[DFT (r2SCAN)] Cs2PbGeBr6 (P21/m): high-frequency dielectric constant ε∞ (r2SCAN) = 3.60
[DFT (r2SCAN)] Rb2NbO3(OH) (P1): high-frequency dielectric constant ε∞ (r2SCAN) = 3.18
[DFT (r2SCAN)] rhombohedral CsTaO3 (caesium tantalate) (R3m): high-frequency dielectric constant ε∞ (r2SCAN) = 4.45
[DFT (r2SCAN)] monoclinic AlNbO4 (C2/m): high-frequency dielectric constant ε∞ (r2SCAN) = 3.90
[DFT (r2SCAN)] Ge2ICl3 (Cm): high-frequency dielectric constant ε∞ (r2SCAN) = 4.50
[DFT (r2SCAN)] BiGaO3 (Cm): high-frequency dielectric constant ε∞ (r2SCAN) = 5.07
[DFT (r2SCAN)] K2ZnGeSe4 (I-4): high-frequency dielectric constant ε∞ (r2SCAN) = 5.15
[DFT (r2SCAN)] BiAsO4 (I41/amd): high-frequency dielectric constant ε∞ (r2SCAN) = 4.41
[DFT (r2SCAN)] orthorhombic NaZnAs (Pnma): high-frequency dielectric constant ε∞ (r2SCAN) = 10.65
[DFT (r2SCAN)] beta-VO(PO4) (Pnma): high-frequency dielectric constant ε∞ (r2SCAN) = 4.25
[DFT (r2SCAN)] monoclinic ZnBeSe2 (Cm): high-frequency dielectric constant ε∞ (r2SCAN) = 6.01
[DFT (r2SCAN)] tetragonal CsAuCl3 perovskite: high-frequency dielectric constant ε∞ (r2SCAN) = 9.63
[DFT (r2SCAN)] LuAgCd3Se5 (P3m1): high-frequency dielectric constant ε∞ (r2SCAN) = 6.76
[DFT (r2SCAN)] rosiaite-type strontium metaantimonate: high-frequency dielectric constant ε∞ (r2SCAN) = 3.24
[DFT (r2SCAN)] Mg2TiO4 (P4122): high-frequency dielectric constant ε∞ (r2SCAN) = 3.79
[DFT (r2SCAN)] rock-salt NaBr (Fm-3m): high-frequency dielectric constant ε∞ (r2SCAN) = 2.75; vs experiment: electronic permittivity = 2.62 (square of refractive index, labelled sodium D line)